Computed values

Compound	Space group	System	measured	Theory	Remark	Result
AgCuHgSiSe4	I-4	-	-	r2SCAN+rVV10	-	density 6.27 g/cm³; energy above competing phases 15 meV/atom; cohesive energy 3.27 eV/atom
La3BeInS7	P63, hexagonal	(10-10) face, slab: large	-	the study of adsorption in HSE06 (starting from r2SCAN's structures)	-	adsorption energy of CO by HSE06 -0.31 eV
Ti2V2C3	C2/m, monoclinic	-	-	r²SCAN	-	density 5.14 g/cm³; energy above competing phases -6 meV/atom; cohesive energy 6.75 eV/atom; states at Fermi level 0.38 per eV per atom
Sm2Co5Ga2	R-3m, rhombohedral	-	-	r²SCAN	4f moments left out	magnetic moment 0.28 μB/atom
TiFe2Al5	I4/mmm	-	-	r²SCAN	-	mean energy of a set of vacancies 1.24 eV
Ca2AuGa7	P4mm	-	-	r²SCAN	-	bulk modulus 68 GPa
Ta2Al4C5	R-3m, rhombohedral	-	-	r²SCAN	-	elongation of the equilibrium shape 1; flatness of the equilibrium shape 1.433; share of the equilibrium shape on its main form of face 62 %; mean surface energy of the equilibrium shape 1.46 J/m²; formation energy of a 5 nm particle -0.198 eV per atom; sphericity of the equilibrium shape 0.83
TiCr2	Fd-3m	-	-	r²SCAN	-	density 6.35 g/cm³; energy above competing phases 82 meV/atom; cohesive energy 3.80 eV/atom; states at Fermi level 0.46 per eV per atom
spinel MgGa2O4	Fd-3m	-	density = 5.298 g/cm³ (spinel, X-ray density)	r²SCAN	-	density 5.20 g/cm³; energy above competing phases 21 meV/atom; cohesive energy 5.03 eV/atom
V3MoO6	R3, rhombohedral	-	-	HSE	-	calculated band gap 1.54 eV
SrCu4Al2	I4/mcm, tetragonal	-	-	r²SCAN	-	shear modulus 41 GPa; Young's modulus 107 GPa
Sr2YOsO6	P21/c	-	-	HSE	-	calculated least direct gap 2.41 eV